Within DFT-r2SCAN, Ti5Zn4Al (space group P4/mmm) (remark: metallic, and in good metals electrons carry most of the heat) is found to have a bulk over shear modulus of 1.64, a longitudinal sound speed of 6.11 km/s, a transverse sound speed of 3.54 km/s, a mean sound speed of 3.93 km/s, a Debye temperature of 469 K and a minimum lattice thermal conductivity of 1.2 W/(m K).

Sr3LaCu2O8 (space group Amm2) was studied in DFT-r2SCAN, where its electrons per atom (filled shells, La 5d) equals 1.2, its band centre from the Fermi level (filled shells, La 5d) equals -2.80 eV, its electrons per atom (filled shells, La 4f) equals 0.2, its band centre from the Fermi level (filled shells, La 4f) equals -2.03 eV, its electrons per atom (filled shells, Cu 3d) equals 8.9 and its band centre from the Fermi level (filled shells, Cu 3d) equals -3.80 eV.

Within r2SCAN+U, Ba2CrF6 (space group Cmce) is found to have a gap slope with pressure of -71.6 meV/GPa, a calculated gap slope with log volume of 4.31 eV, a calculated least direct gap slope with log volume of 4.19 eV, a log moment slope with log volume of 0.03 and a hydrostatic bulk modulus of 60.2 GPa.

Within DFT-r2SCAN, CoRh12Pt3 (space group P4/mmm) is found to have a states at Fermi level with spin-orbit coupling of 1.29 per eV per atom and a cohesive energy with spin-orbit coupling of 5.21 eV/atom.

PdSe2O5 (space group C2/c) was studied in r2SCAN+rVV10 shifted to the HSE06 gap, where its refractive index at long wavelengths equals 2.06, its electronic permittivity equals 4.25, its refractive index at 589 nm equals 2.12, its birefringence at long wavelengths equals 0.038, its birefringence at 589 nm equals 0.046 and its Abbe number equals 22.

Within DFT-r2SCAN, Ca2Cu3AuGa4 (space group P-4m2) is found to have a states at the Fermi level of 0.42 per eV per atom.

Within DFT-r2SCAN, Hf2Co2Ni5 (space group C2/m) is found to have a mean Bader charge (Hf) of 1.65 e, a mean Bader charge (Co) of -0.31 e and a mean Bader charge (Ni) of -0.54 e.

Sc2PtCuAl4 (space group Amm2) was studied in DFT-r2SCAN, where its colour CIELAB (L*) equals 79, its colour CIELAB (a*) equals 0.00, its colour CIELAB (b*) equals 5 and its colour CIELAB (C*) equals 5.